Computed values

Q: What does DFT (r2SCAN) give for a Ga atom (bonded to 4 O at 1.83 to 1.90 Å) (the 4th highest in coupling of 4 such) in amorphous InGaZnO4 of low density (5.53 g/cm³) (defect-free, quenched sample 2) (remark: such values missed their lab check; a learned potential made the glass)?
A: The quadrupole coupling C_Q of ⁷¹Ga is -17.9 MHz and the field-gradient asymmetry η is 0.76.

Task: estimate the r²SCAN with semicore states result for a Ga atom (bonded to 5 O at 1.86 to 2.24 Å) in a-Ga<sub>2</sub>O<sub>3</sub> (no defects, quench #2) (remark: such values missed their lab check; a learned potential made the glass).
Answer: quadrupole coupling C_Q of ⁷¹Ga 11.5 MHz

Q: What does DFT (r2SCAN) give for a Ga atom (bonded to 4 O; 3.68 Å from the defect) at an O vacancy (charge +2; the missing O was bonded to 2 In, 1 Ga and 1 Zn; nearest metals In at 2.1 Å, Ga at 2.2 Å, Zn at 2.5 Å, Zn at 3.6 Å and In at 3.6 Å) in amorphous In-Ga-Zn oxide (In:Ga:Zn = 1:3:2) (remark: such values missed their lab check; a learned potential made the glass)?
A: The quadrupole coupling C_Q of ⁷¹Ga is 8.4 MHz and the field-gradient asymmetry η is 0.33.